reduced-density amorphous InGaZnO4 (ρ = 4.75 g cm⁻³), Zn atom (with a share of the trapped electrons; neighbours O at 1.83 and 1.87 Å; nearest metal In at 2.59 Å; 2.25 Å from the defect) at an O vacancy (charge 0; the missing O was bonded to 2 In and 1 Zn; nearest metals In at 1.8 Å, Zn at 2.2 Å, In at 2.5 Å, Ga at 3.3 Å and In at 3.6 Å) by HSE06 on r2SCAN geometries (remark: such values missed their lab check; a learned potential made the glass; includes a lasting rearrangement of the glass; the sign means little, as η is near 1) -> electric quadrupole interaction constant C_Q(⁶⁷Zn) 45.5 MHz, asymmetry parameter η of the electric field gradient tensor 0.93